DFT results

Crystal	Space group	Case	Functional	Remark	Change in ideal tensile strength relative to the pure host [%]
InP (indium(III) phosphide)	F-43m	ordered alloy formed by replacing 1 out of every 8 P atoms with N, charge-neutral In8P7N cell with F-43m symmetry, under [111] uniaxial tensile stress, remaining stresses zero	r²SCAN	not checked against measurements; the functionals may not fail in the same way; earlier instabilities weren't tested	-20.6
Ru (ruthenium metal)	P63/mmc	ordered alloy formed by replacing 1 out of every 16 Ru atoms with W, charge-neutral Ru15W cell with P-6m2 symmetry, under [0001] uniaxial tensile stress, remaining stresses zero	r²SCAN	not checked against measurements; earlier instabilities weren't tested; the pure host has one before its peak; too small to tell from the k-mesh's error	1.8